{"compound": "Ag2BiPd5", "space_group": "#12", "system": "neutral vacancy on the Ag sublattice, 32-atom host supercell", "method": "GGA-PBEsol", "electronic density of states near the Fermi level (within about 0.4 eV) [states/eV per atom]": 0.445}
{"compound": "Nb2Mo3Si10", "space_group": "Fmmm", "method": "HSE", "electronic density of states near the Fermi level (within about 0.4 eV) [states/eV per atom]": 0.196}